First-principles data

Q: What does DFT-PBEsol give for neutral antisite Te on the Cd sublattice (Te_Cd) (site 2 of 4) in Cd4Hg2S3Te3 in P1 (24-atom host supercell, chemical potentials taken from the elemental phases)?
A: The formation energy is 2.37 eV.

Task: estimate the DFT-HSE06 result for neutral N in an interstitial position (N_i) in LaScGa6 in P4/mmm (32-atom host supercell, chemical potentials taken from the elemental phases) (remark: doubtful: it includes the strain energy of another functional's geometry).
Answer: formation energy 0.57 eV

Q: What does DFT-r2SCAN give for a neutral Pt-on-Ti antisite (site 2 of 2) in Ti4Pt4GeSi3 in I-42m (24-atom cell, from the pure elements)?
A: The formation energy is 4.42 eV.

Q: What does DFT (LDA) give for neutral antisite Ga on the In sublattice (Ga_In) (site 1 of 2) in ScIn4GaN6 in P3 (36-atom host supercell, chemical potentials taken from the elemental phases) (remark: doubtful: it includes the strain energy of another functional's geometry)?
A: The formation energy is -0.91 eV.

Q: What does r2SCAN+D3(BJ) give for neutral C in an interstitial position (C_i) in BaZnBiSb in C2/m (32-atom host supercell, chemical potentials taken from the elemental phases)?
A: The formation energy is 4.39 eV.

Task: estimate the r2SCAN+SOC result for a neutral Hf vacancy defect (v_Hf) (12-fold site) in Hf2Zr2O in P4/mmm (40-atom host supercell, chemical potentials taken from the elemental phases).
Answer: formation energy 2.84 eV

Task: estimate the optB88-vdW result for a neutral Se interstitial (Se_i) in Hf2Se3 in P21/m (in the selenium-rich limit, using a cell of 30 atoms) (remark: doubtful: it includes the strain energy of another functional's geometry).
Answer: formation energy 1.92 eV

Q: What does DFT-PBEsol give for a neutral Ag vacancy (site 4 of 4) in Ag9Ga2Sn in P4/mmm (24-atom cell, from the pure elements) (remark: doubtful)?
A: The formation energy is 0.55 eV.

Q: What does DFT-HSE06 give for neutral antisite Sn on the Si sublattice (Sn_Si) (site 4 of 5) in SnSi5C3Ge3 in Pmm2 (48-atom host supercell, chemical potentials taken from the elemental phases) (remark: doubtful: it includes the strain energy of another functional's geometry)?
A: The formation energy is 0.73 eV.

Task: estimate the DFT-PBEsol result for a neutral Ga vacancy in LaGa2Ge2 in P-3m1 (30-atom cell, from the pure elements).
Answer: formation energy 0.93 eV

Task: estimate the rVV10 result for a neutral Ba vacancy in BaAlSiF in P4/nmm (32-atom cell, from the pure elements) (remark: doubtful: it includes the strain energy of another functional's geometry).
Answer: formation energy 4.65 eV

Task: estimate the BEEF-vdW result for a neutral Te vacancy (site 3 of 5) in Cu4GaTe5 in Cm (30-atom cell, from the pure elements) (remark: doubtful: it includes the strain energy of another functional's geometry).
Answer: formation energy 0.77 eV